DFT results

| crystal | space group | method | result |
|---|---|---|---|
| (10-12)-oriented intermetallic BaAu surface | No. 194 | DFT (PBE) | E_vac − EF 2.43 eV |
| Si(BO3)Cl | No. 9 | r²SCAN+rVV10 | crystal density 2.09 g/cc; energy above the convex hull of competing phases 35 meV atom⁻¹; E_coh 6.00 eV atom⁻¹ |
| intermetallic Ir3Zn | No. 44 | r2SCAN meta-GGA | magnetic moment per atom 0.00 μB per atom |
| CuKrBr | No. 129 | r²SCAN+D4 | crystal density 4.28 g/cc; energy above the convex hull of competing phases 47 meV atom⁻¹ |